compound	space group	theory	log moment slope with log volume	hydrostatic bulk modulus [GPa]
Y₃Co₇Si₂	No. 166	r2SCAN	1.59	129
GdFeSi	P4/nmm	r2SCAN	0.26	86.4
antiperovskite Fe₃PdN	-	r2SCAN	0.52	201
Ni2CrTi3(PO4)6	R3	r2SCAN+U	0.05	144